## Pb4SSeTe2 (I4/mmm)
GFN1-xTB (tight binding) results
volume per atom: 27.5 Å³ per atom